{"compound": "Si: silicon with 2 Si and 1 Sn added, structure 4344b8", "method": "PBEsol", "energy relative to the starting structure [eV]": 0.10}
{"compound": "HfO2: polar orthorhombic HfO2 with 2 La and 2 H added, and 2 Hf and 1 O removed, in charge state −2, structure 57f589", "method": "PBEsol", "energy relative to the starting structure [eV]": 0.15}